According to vdW-DF, orthorhombic TiTaCoRuAl$_4$ (Pmm2, No. 25) has a density of states N(E) averaged over approximately E$_F$ ± 0.4 eV of 0.667 states/eV per atom.

At the r2SCAN+rVV10 level, Au substituting for Ru in SrRu2GeAs (I4mm) (1 in 10) shows a density of states N(E) averaged over approximately E$_F$ ± 0.4 eV of 0.367 states/eV per atom.

At the DFT-HSE06 level, the point defect $\mathrm{Ta_{Nb}}$ (site 1 of 2) in orthorhombic HfNb$_3$C$_4$ (Cmmm, No. 65) (1-in-12 replacement) shows a substitutional energy of -0.19 eV.

At the DFT-PBEsol level, the point defect $\mathrm{Se_{Sb}}$ (site 2 of 8) in monoclinic InGa$_4$Al$_3$Sb$_8$ (Cm, No. 8) (1-in-24 replacement) (remark: doubtful) shows a substitutional energy of -0.56 eV.

According to DFT-PBEsol, ThCr2Si2-type LaCo$_2$P$_2$(101) (slab thickness = 10.6 Å) has an E$_{surf}$ of 1.52 J/m².

At the EAM (force field) level, monoclinic Ag$_4$Au$_4$Al (Cm, No. 8) shows a V/N of 16.8 A^3/atom.

According to PET-OMat-S (machine-learned potential), Sc substituting for Ca in orthorhombic CaTiO3 (Pnma) (1 in 8) has a substitutional energy of -0.41 eV.

According to DFT (LDA), the point defect $\mathrm{Sr_{La}}$ (site 2 of 2) in α-La$_2$W$_2$O$_9$ (1-in-4 replacement) has a net spin magnetic moment per cell of 0.999 Bohr magnetons and a maximum spin magnetic moment on a single atom of 0.427 Bohr magnetons.